DFT results

* Li₃H(NH₂)₂ (C2): HSE06 ΔEf -0.47 eV atom⁻¹